At the the study of doping limits (r²SCAN, against HSE06's band edges) level, Nowotny–Juza AsLiZn shows an n-type doping limit below the conduction band minimum of 0.70 eV and a VBM-referenced Fermi energy at the hole-doping limit of -0.47 eV.
According to r²SCAN+rVV10, SSnTe in #14 has a density ρ of 4.65 g cm⁻³, an energy above the lowest-energy combination of other phases of 112 meV/atom and an E_coh per atom of 3.26 eV atom⁻¹.
According to DFT (r2SCAN), SiSe in Pmma has a r2SCAN electronic dielectric constant of 7.28.
At the a search for hops corrected in HSE06 (with a learned potential, which alone relaxed some or all structures) level, Al₂MgO₄ spinel shows a 3D migration barrier of interstitial H (HSE06) of 0.299 eV.
According to r²SCAN+rVV10, AgInTe2 in I-42d (no spin) has a ΔEf of -0.33 eV atom⁻¹. In experiments on AgInTe2 (I-42d), the formation enthalpy is -123 kJ/mol.
At the r²SCAN+rVV10 level, CN₃Ti₄ in #166 shows an atomic volume of 9.6 Å³ per atom.
At the hybrid DFT (HSE06) level, B₆P in #166 shows a hole Fermi surface complexity factor (HSE06) of 1.2, a HSE06 hole effective mass along the lightest direction of 0.33 m₀, a largest principal hole effective mass (HSE06) of 0.88 m₀, a min[E_VB1(k) − E_VB2(k)] for the top two valence bands near the VBM (HSE06) of 0.70 eV, an assured valence-band Fermi surface complexity factor Nv*K* from HSE06 of 1.2 and an assured hole density-of-states effective mass (HSE06) of 0.63 m₀.
According to DFT (r2SCAN), the AlNZr₃(130) surface in #63 (remark: on (130), next to Zr) has a r2SCAN activation energy for dissociation of adsorbed H₂O of 0.38 eV and a r²SCAN transition state energy for dissociative chemisorption of H₂O of -0.598 eV.
At the r²SCAN+rVV10 level, the N₃ScZr₂(010) surface in #71 shows a surface energy per unit area of 1.86 J/m^2.
At the r²SCAN+rVV10 level, the BeSb₂Si(112) surface in #122 (remark: may be polar) shows a surface energy per unit area of 1.01 J/m^2.
At the DFT (r2SCAN) level, the Ge₂NbZr₂(310) surface in #127 shows a surface energy per unit area of 2.14 J/m^2.
According to derived from HSE06, and from the study of doping limits (r²SCAN+rVV10, against HSE06's band edges), CdCsP in #129 has an energy difference between the n-type and p-type doping limits of 1.74 eV.